Computed values

When Rb2N2Se [C2/c] is calculated with DFT-HSE06, the calculated lowest direct bandgap is 2.65 eV and the bandgap calculated with spin–orbit coupling (SOC) is 2.44 eV.
We ran DFT-HSE06 on tetragonal manganese(IV) oxide [P4_2/m, #84] and found that its calculated lowest direct bandgap is 3.26 eV. Measurements on MnO2 (pyrolusite, P42/mnm) find a band gap of 0.25 eV.
When Sm2SiO4Se [Pbcm] is calculated with DFT-HSE06 (remark: 4f levels left out), the calculated lowest direct bandgap is 3.69 eV.
When Cs2Mg2Te3 [C2/m] is calculated with DFT-HSE06, the calculated lowest direct bandgap is 2.60 eV, the bandgap calculated with spin–orbit coupling (SOC) is 2.44 eV and the calculated smallest direct gap including spin–orbit coupling (SOC) is 2.49 eV.
We ran DFT-r2SCAN on monoclinic Dy2GeO5 [C2/c, #15] (remark: 4f levels left out) and found that its calculated lowest direct bandgap is 4.70 eV.
When rhombohedral CsPuS2 [R-3m, #166] is calculated with r2SCAN+rVV10, the calculated lowest direct bandgap is 0.79 eV and the bandgap calculated with spin–orbit coupling (SOC) is 0.41 eV.
We ran DFT-HSE06 on triclinic C8H8CuF6N4Sb [P-1, #2] and found that its calculated lowest direct bandgap is 2.95 eV, its bandgap calculated with spin–orbit coupling (SOC) is 2.91 eV and its calculated smallest direct gap including spin–orbit coupling (SOC) is 2.91 eV.
When tetragonal BaGa2Po4 [I422, #97] is calculated with r2SCAN+rVV10, the calculated lowest direct bandgap is 0.64 eV and the bandgap calculated with spin–orbit coupling (SOC) is 0.00 eV.